| Formula | Space group | Case | Functional | Remark | Result |
|---|---|---|---|---|---|
| zinc-blende ZnS | No. 216 | Na atom occupying a Zn lattice site neighboring a Na atom occupying a Zn lattice site, charge 0, atom: Na with 4 S at 2.60 to 2.73 Å, part of the defect | r2SCAN ΔSCF | such values missed their lab check, which had only other elements | ΔEB(Na 1s) relative to Na_Zn (q = -1) 1.42 eV; initial-state term of ΔEB(Na 1s) (reference: Na on the Zn site, defect charge -1) 1.26 eV; core-hole screening contribution to the Na 1s binding-energy shift with respect to substitutional Na_Zn with charge -1 0.16 eV |
| rutile germania | No. 136 | Mo atom occupying a Ge lattice site, charge 0, spin 1, about D2h symmetry, nucleus: Ge with 6 O at 1.86 to 1.92 Å, 2.92 Å from the atom with the most spin, mean of 2 alike | DD-PBE0 on HSE06 geometries | the isotropic part lacks core polarization | isotropic hyperfine coupling A_iso of the ⁷³Ge nucleus -20.4 MHz; b(⁷³Ge) (hyperfine tensor with A∥ = a + 2b) -0.28 MHz |
| fully OH- and H-capped GaN(10-10), with one OH atop each uppermost Ga and one H atop each uppermost N | - | 0.99 nm² surface cell | HSE06//r2SCAN+rVV10 | - | vacuum-referenced VBM of the slab's upper half -7.10 eV; lowest unoccupied eigenvalue of the upper half of the slab, aligned to the vacuum level -3.27 eV |
| thermal ALD recipe for Ru on Ru(10-11) (Ru(acac)3 dose, purge, N2H4 dose, purge) | - | doses: 10 Pa for 2 s then 100 Pa for 10 s, with 5 s purges, acac: acetylacetonate | a mean-field microkinetic model on rev-vdW-DF2 (worse than guessing on published processes) | this model missed its lab check; the precursor already loosens a ligand as it lands; the model has no sink for the precursor's carbon, so any that stays limits growth; self-limited growth | net areal density of Ru atoms added per cycle at 400 °C 1.1 atoms/nm² |